First-principles data

With LAK on r2SCAN geometries, we obtain for an O atom (bonded to 3 In and 1 Ga; 3.64 Å from the defect) at interstitial H (charge +1; as a hydroxyl; nearest metals Zn at 2.5 Å, In at 2.7 Å, Zn at 2.8 Å, Ga at 3.0 Å and Zn at 3.0 Å) in a-In–Ga–Zn–O with cation ratio In:Ga:Zn = 1:3:2 (remark: such values missed their lab check; a learned potential made the glass; the sign means little, as η is near 1) a ¹⁷O quadrupolar coupling constant C_Q of -2.48 MHz.

With HSE06 on r2SCAN geometries, we obtain for an O atom (bonded to 1 In, 1 Ga and 1 Zn; 3.44 Å from the defect) at an O vacancy (charge +2; the missing O was bonded to 1 In, 2 Ga and 1 Zn; nearest metals Ga at 2.1 Å, In at 2.2 Å, Ga at 2.3 Å, Zn at 2.4 Å and Ga at 3.6 Å) in amorphous InGaZnO<sub>4</sub> cooled from the melt at 270 K/ps (remark: such values missed their lab check; a learned potential made the glass) a ¹⁷O quadrupolar coupling constant C_Q of 5.19 MHz.

Calculations on an O atom (bonded to 3 Ga at 1.89 to 1.94 Å) (the higher in coupling of 2 such) in amorphous Ga<sub>2</sub>O<sub>3</sub> (quenched, defect-free, sample ID 3) with r2SCAN with semicore states (remark: such values missed their lab check; a learned potential made the glass) yield a ¹⁷O quadrupolar coupling constant C_Q of 7.36 MHz.

Calculations on an O atom (bonded to 2 In and 2 Ga; 3.76 Å from the defect) at an O vacancy holding one H (charge -1; as H on metal; the missing O was bonded to 1 In and 2 Ga; nearest metals Ga at 1.6 Å, Ga at 2.2 Å, In at 2.5 Å, Ga at 2.7 Å and Ga at 3.5 Å) in a-In–Ga–Zn–O with cation ratio In:Ga:Zn = 2:3:1 with HSE06 on r2SCAN geometries (remark: such values missed their lab check; a learned potential made the glass; it may ionize in a larger cell; metals trap two of the electrons, and in HSE06 such forms are almost never as stable as charge +1) yield a ¹⁷O quadrupolar coupling constant C_Q of 2.93 MHz.

Calculations on an O atom (bonded to 1 In and 2 Ga; 2.25 Å from the defect) at interstitial H (charge -1; as H on metal; nearest metals Ga at 1.7 Å, Ga at 2.2 Å, In at 2.3 Å, In at 2.9 Å and Ga at 3.1 Å) in amorphous indium gallium oxide with an atomic In:Ga ratio of 1:1 with r²SCAN (remark: such values missed their lab check; a learned potential made the glass; usually not the lowest form at this charge; includes a lasting rearrangement of the glass) yield a ¹⁷O quadrupolar coupling constant C_Q of 5.84 MHz and an EFG asymmetry parameter η of 0.46.